{"formula": "Fe4C3O", "sg": "R-3m", "xc": "MACE-MPA-0 (machine-learned potential)", "remark": "without LO-TO splitting", "highest zone-center phonon frequency [cm-1]": 354}
{"formula": "B2 ruthenium aluminide", "case": "shear strain of +1.5% between the [001] and [110] directions", "xc": "HISS", "density of states within about 0.2 eV of the Fermi level [states/eV per atom]": 0.551, "mean Fermi velocity [10⁵ m/s]": 7.190, "energy relative to the unstrained cell [meV/atom]": 1.349, "shear stress [GPa]": 2.134}
{"formula": "K3BiAs6Se12", "sg": "P-3", "case": "uniaxial strain ε = -1% along [1-100]", "xc": "PBEsol", "remark": "doubtful", "mean electron effective mass [m_e]": 0.30}
{"formula": "TaMnNiRh", "sg": "I-4m2", "case": "uniaxial strain ε = +0.75% along [001]", "xc": "PBEsol", "lattice constant a [Å]": 3.723, "lattice constant c [Å]": 7.607, "density [g/cm³]": 12.52, "mean distance to the nearest neighbour [Å]": 2.633, "shortest distance from Rh to its first shell of neighbours [Å]": 2.633, "longest distance from Rh to its first shell of neighbours [Å]": 2.661}